| formula | space group | system | theory | remark | result |
|---|---|---|---|---|---|
| Zn$_{0.875}$Mg$_{0.125}$GeAs$_{2}$ | I$\bar{4}$2d, No. 122 | random substitutional alloy | r²SCAN | - | atomic volume 22.8 Å³/atom |
| (100) B2 ZrRu surface | - | outermost layer half a plane of Ru, subsurface Zr | r²SCAN | - | Δz of surface Ru (positive away from the slab center) -0.35 Å |
| MgGa2SiN4 | I-42m | N vacancy | r2SCAN with HSE06 band edges | - | emission bandwidth at 300 K for hole capture by a center of charge 0 0.54 eV |
| (10$\bar{1}$1) NaLuS$_{2}$ surface | R$\bar{3}$m, No. 166 | outermost layer half a plane of Na, subsurface S, from the bulk band edges | HSE06 | - | E$_{vac}$ − E$_{CBM}$ 2.39 eV |
| (20$\bar{1}$) Sr$_{2}$Co(BO$_{3}$)$_{2}$ surface | C2/m, No. 12 | outermost layer O, subsurface B, from the bulk band edges | r2SCAN+U | - | E$_{vac}$ − E$_{CBM}$ 2.15 eV |
| PdPt2 | I4/mmm | (101) surface, ending in half a plane of Pd over Pt | r²SCAN | - | specific surface energy 1.87 J/m² |
| BaFe2Se3 | Pmc21 | (010) surface, ending in Se over Se and 2 Fe, from the bulk band edges | r2SCAN+rVV10 | - | ionisation energy 5.94 eV |
| Tb$_{3}$WO$_{6}$(BO$_{3}$) | P6$_{3}$, No. 173 | B vacancy defect (Vac$_\text{B}$), Δμ at the growth limit of lowest defect ΔH$_{f}$ | r2SCAN with HSE06 band edges | further charges may be stable | formation energy (charge +3, Fermi level at VBM) -1.11 eV; formation energy (charge +2, Fermi level at VBM) -0.29 eV; formation energy (charge +1, Fermi level at VBM) 0.91 eV; formation energy (charge 0, Fermi level at VBM) 3.52 eV; formation energy (charge -1, Fermi level at VBM) 5.60 eV; formation energy (charge -2, Fermi level at VBM) 8.36 eV |